| Formula | Theory | Remark | Result |
|---|---|---|---|
| single Cu adatom on a coherently strained Re bilayer on a substrate of Ru(0001) | transition-state theory on PBEsol with r2SCAN+rVV10's prefactor | not checked against measurements; the added element's arrangement is assumed | hopping rate per path in the easiest direction at 25 °C 4.9e+09 s⁻¹; hopping rate per path in the easiest direction at 100 °C 1.7e+10 s⁻¹; hopping rate per path in the easiest direction at 250 °C 6.7e+10 s⁻¹ |
| Pt/α-Al₂O₃(0001) (single adatom, clean surface) | transition-state theory on r2SCAN+rVV10 | this method missed its lab check on barriers; the program warned about an electronic state | hopping rate per path in the easiest direction at 25 °C 1600 s⁻¹; hopping rate per path in the easiest direction at 100 °C 110000 s⁻¹; hopping rate per path in the easiest direction at 250 °C 1.4e+07 s⁻¹; hopping rate per path in the easiest direction at 400 °C 2e+08 s⁻¹ |
| a single Ir adatom on Rh(111) | transition-state theory on PBEsol | the same calculation in r2SCAN+rVV10 missed its lab check on barriers; functionals disagree on its spin | hopping rate per path in the easiest direction at 25 °C 3.7e+08 s⁻¹; hopping rate per path in the easiest direction at 100 °C 2.1e+09 s⁻¹; hopping rate per path in the easiest direction at 250 °C 1.5e+10 s⁻¹; hopping rate per path in the easiest direction at 400 °C 4.6e+10 s⁻¹ |
| isolated Cu adatom on Cu(100) with 0.25 ML of Mo substituted into the surface layer | transition-state theory on PBEsol | not checked against measurements; the added element's arrangement is assumed | hopping rate per path in the easiest direction at 25 °C 1400 s⁻¹; hopping rate per path in the easiest direction at 100 °C 110000 s⁻¹; hopping rate per path in the easiest direction at 250 °C 1.6e+07 s⁻¹; hopping rate per path in the easiest direction at 400 °C 2.5e+08 s⁻¹ |
| single copper adatom on W(110) whose surface layer is a quarter Ag | transition-state theory on RPBE with r2SCAN+rVV10's prefactor | not checked against measurements; the added element's arrangement is assumed | hopping rate per path in the easiest direction at 25 °C 71 s⁻¹; hopping rate per path in the easiest direction at 100 °C 9100 s⁻¹; hopping rate per path in the easiest direction at 250 °C 2.3e+06 s⁻¹; hopping rate per path in the easiest direction at 400 °C 4.9e+07 s⁻¹ |
| B_1 on Co(0001) | transition-state theory on r2SCAN+rVV10 with RPBE's prefactor | this method missed its lab check on barriers; only a scale, as the barrier is under 3 kT | hopping rate per path in the easiest direction at 400 °C 5.6e+11 s⁻¹ |
| single adatom of Ru on the Ta(110) substrate capped with one pseudomorphic W layer | transition-state theory on RPBE with r2SCAN+rVV10's prefactor | not checked against measurements; the added element's arrangement is assumed | hopping rate per path in the easiest direction at 25 °C 0.068 s⁻¹; hopping rate per path in the easiest direction at 100 °C 30 s⁻¹; hopping rate per path in the easiest direction at 250 °C 31000 s⁻¹; hopping rate per path in the easiest direction at 400 °C 1.5e+06 s⁻¹ |
| isolated Pb atom on a single MoS₂ layer | transition-state theory on HSE06//r2SCAN+rVV10 | the same calculation in r2SCAN+rVV10 missed its lab check on barriers; the prefactor is assumed, and may be tenfold off | hopping rate per path in the easiest direction at 25 °C 2e+10 s⁻¹; hopping rate per path in the easiest direction at 100 °C 7.8e+10 s⁻¹; hopping rate per path in the easiest direction at 250 °C 4.1e+11 s⁻¹ |
| isolated aluminum adatom on TiN(111) with NH groups filling all nitrogen sites of the next growth layer | transition-state theory on r2SCAN+rVV10 | this method missed its lab check on barriers; an idealized termination | hopping rate per path in the easiest direction at 25 °C 3.1 s⁻¹; hopping rate per path in the easiest direction at 100 °C 930 s⁻¹; hopping rate per path in the easiest direction at 250 °C 620000 s⁻¹; hopping rate per path in the easiest direction at 400 °C 2.3e+07 s⁻¹ |
| a single Al adatom on bare GaN(10-10) | transition-state theory on HSE06//r2SCAN+rVV10 with r2SCAN+rVV10's prefactor | the same calculation in r2SCAN+rVV10 missed its lab check on barriers | hopping rate per path in the easiest direction at 25 °C 1.5e+07 s⁻¹; hopping rate per path in the easiest direction at 100 °C 1.8e+08 s⁻¹; hopping rate per path in the easiest direction at 250 °C 3.1e+09 s⁻¹; hopping rate per path in the easiest direction at 400 °C 1.5e+10 s⁻¹ |
| isolated W atom on a single WSe₂ layer | transition-state theory on rev-vdW-DF2 with r2SCAN+rVV10's prefactor | the same calculation in r2SCAN+rVV10 missed its lab check on barriers; the adatom is metastable, as it's lower once it enters or rearranges the surface | hopping rate per path in the easiest direction at 25 °C 2.7e+07 s⁻¹; hopping rate per path in the easiest direction at 100 °C 3e+08 s⁻¹; hopping rate per path in the easiest direction at 250 °C 4.8e+09 s⁻¹; hopping rate per path in the easiest direction at 400 °C 2.2e+10 s⁻¹ |
| Mo adatom on Ta(2 ML)/Mo(110), pseudomorphic | transition-state theory on RPBE with r2SCAN+rVV10's prefactor | not checked against measurements; the added element's arrangement is assumed | hopping rate per path in the easiest direction at 25 °C 20000 s⁻¹; hopping rate per path in the easiest direction at 100 °C 860000 s⁻¹; hopping rate per path in the easiest direction at 250 °C 6.1e+07 s⁻¹; hopping rate per path in the easiest direction at 400 °C 6.5e+08 s⁻¹ |
| a single Ir adatom on Ir(111) with Ag in a quarter of its top layer | transition-state theory on PBEsol with r2SCAN+rVV10's prefactor | not checked against measurements; the added element's arrangement is assumed | hopping rate per path in the easiest direction at 25 °C 8.9e-18 s⁻¹; hopping rate per path in the easiest direction at 100 °C 7.7e-12 s⁻¹; hopping rate per path in the easiest direction at 250 °C 4.5e-05 s⁻¹; hopping rate per path in the easiest direction at 400 °C 0.25 s⁻¹ |
| S_1 on Pt(111) | transition-state theory on PBEsol with r2SCAN+rVV10's prefactor | the same calculation in r2SCAN+rVV10 missed its lab check on barriers | hopping rate per path in the easiest direction at 25 °C 3.9 s⁻¹; hopping rate per path in the easiest direction at 100 °C 1100 s⁻¹; hopping rate per path in the easiest direction at 250 °C 730000 s⁻¹; hopping rate per path in the easiest direction at 400 °C 2.6e+07 s⁻¹ |
| a single Al adatom on bare NiSi(010), in the setting Pnma, whose b is the shortest axis | transition-state theory on rev-vdW-DF2 with r2SCAN+rVV10's prefactor | the same calculation in r2SCAN+rVV10 missed its lab check on barriers; the thin slab distorts; the surface is metastable, as it has a lower form | hopping rate per path in the easiest direction at 25 °C 0.69 s⁻¹; hopping rate per path in the easiest direction at 100 °C 270 s⁻¹; hopping rate per path in the easiest direction at 250 °C 250000 s⁻¹; hopping rate per path in the easiest direction at 400 °C 1.1e+07 s⁻¹ |
| a single Ni adatom on bare θ-TaN(0001), ending in Ta | transition-state theory on r2SCAN+rVV10 with rev-vdW-DF2's prefactor | this method missed its lab check on barriers; the program warned about an electronic state; the slab's magnetism may be an artefact | hopping rate per path in the easiest direction at 25 °C 7e+07 s⁻¹; hopping rate per path in the easiest direction at 100 °C 5.9e+08 s⁻¹; hopping rate per path in the easiest direction at 250 °C 6.8e+09 s⁻¹; hopping rate per path in the easiest direction at 400 °C 2.6e+10 s⁻¹ |